Computed values

r2SCAN with HSE06 band edges run on triclinic Ca2TiSnSi2O10 (space group #2), substitutional Sb impurity at the Sn site, defect formation energy minimized over growth conditions finished: formation energy with Fermi level in mid gap = -0.72 eV